DFT results

At the r2SCAN meta-GGA level, an added Mo atom in a-SiCN:H (H content 39 at.%) (charge state +2, ground-state site in each structural model, averaged over models) (remark: this method missed its lab check; the glass is a bond-switching model) shows a first-neighbour distance of the Mo atom of 1.85 Å.